First-principles data

pristine tungsten (100) surface, one impact of a neutral 15 eV He atom, normal incidence, impact parameters 1.86 and 1.99 Å to two top-layer W atoms, slab at 0 K, depth measured from the topmost host atom, positive inward by r2SCAN molecular dynamics (remark: one trajectory, not a mean) -> distance from the impinging particle to its closest neighbor after 17.4 fs of simulation time 1.35 angstrom, distance from the impinging particle to its closest neighbor after 20.8 fs of simulation time 1.37 angstrom, distance from the impinging particle to its closest neighbor after 22.8 fs of simulation time 1.15 angstrom, distance from the impinging particle to its closest neighbor after 30.5 fs of simulation time 1.30 angstrom, distance from the impinging particle to its closest neighbor after 41.7 fs of simulation time 1.97 angstrom, distance from the impinging particle to its closest neighbor after 50.5 fs of simulation time 2.24 angstrom
Cl-terminated Si(100)-(2×1) (one Cl per dimer atom), one impact of a neutral 50 eV Ar atom, incident along the normal, aimed at a point 0.1 Å from the highest atom, which is Cl, on a line that passes 0.10 Å from Cl 1.9 Å above the top and 0.67 Å from Si at the top, slab at 0 K, depths below the host's highest atom, negative above it by r2SCAN molecular dynamics (remark: one trajectory, not a mean) -> distance from the impinging particle to its closest neighbor after 0.8 fs of simulation time 3.68 angstrom, distance from the impinging particle to its closest neighbor after 5 fs of simulation time 3.03 angstrom, distance from the impinging particle to its closest neighbor after 9.2 fs of simulation time 2.38 angstrom, distance from the impinging particle to its closest neighbor after 13.5 fs of simulation time 1.76 angstrom, distance from the impinging particle to its closest neighbor after 18.8 fs of simulation time 1.35 angstrom, distance from the impinging particle to its closest neighbor after 20.1 fs of simulation time 1.38 angstrom
pristine platinum (111) surface, one impact of a neutral 4 eV Xe atom, approach at 45° from perpendicular, extrapolated incoming path passing two first-layer Pt atoms at 0.94 and 1.90 Å, target temperature 0 K, depth increasing inward from the highest host atom by r2SCAN molecular dynamics (remark: one trajectory, not a mean) -> distance from the impinging particle to its closest neighbor after 137.1 fs of simulation time 2.42 angstrom, distance from the impinging particle to its closest neighbor after 173.1 fs of simulation time 2.57 angstrom, distance from the impinging particle to its closest neighbor after 245.1 fs of simulation time 3.05 angstrom, distance from the impinging particle to its closest neighbor after 311.1 fs of simulation time 3.57 angstrom, distance from the impinging particle to its closest neighbor after 347.1 fs of simulation time 3.86 angstrom, distance from the impinging particle to its closest neighbor after 419.1 fs of simulation time 4.67 angstrom